According to PBEsol ΔSCF on HSE06 geometries, a Ge atom (bonded to 4 Si at 2.39 to 2.54 Å; 2.3 Å from the defect's centre; 0.5 Å into the Si0.75Ge0.25 from the interface) at a Ge vacancy (charge -1; spin moment 1 μB; 2.1 Å into the Si0.75Ge0.25 from the interface) in a stack of SiO₂/Si₀.₇₅Ge₀.₂₅(001) strained to Si (remark: atoms' shifts narrowly missed their lab check; one small model of the interface; the alloy is an ordered stand-in) has an initial-state term of the Ge 2p XPS chemical shift, measured from the mean peak position within the Si₀.₇₅Ge₀.₂₅ layer of the defect-free model of -0.55 eV and a core-hole screening term in the germanium 2p photoemission shift from the mean line inside the Si₀.₇₅Ge₀.₂₅ before the defect is introduced of 0.14 eV.
According to PBEsol ΔSCF on HSE06 geometries, a Ge atom (bonded to 3 Si at 2.40 to 2.48 Å; 2.0 Å from the defect's centre; 7.4 Å into the Si0.75Ge0.25 from the Si0.75Ge0.25/SiO2 interface at the channel's lower face) at a Si vacancy (charge -1; spin moment 1 μB; 7.3 Å into the Si0.75Ge0.25 from the Si0.75Ge0.25/SiO2 interface at the channel's upper face) in a stack of HfO2/SiO2 on Si0.75Ge0.25(001) strained to Si (remark: atoms' shifts narrowly missed their lab check; one small model of the interface; the alloy is an ordered stand-in) has an initial-state term of the Ge 2p XPS chemical shift, measured from the mean peak position within the Si₀.₇₅Ge₀.₂₅ layer of the defect-free model of -0.64 eV and a core-hole screening term in the germanium 2p photoemission shift from the mean line inside the Si₀.₇₅Ge₀.₂₅ before the defect is introduced of -0.21 eV.